Computed values

Task: estimate the r2SCAN result for a pair of substitutional In and Pt atoms on the Cu sublattice of Cu (space group Fm-3m) (supercell with 108 lattice sites).
Answer: In-Pt distance (in the most stable configuration found) 2.66 Å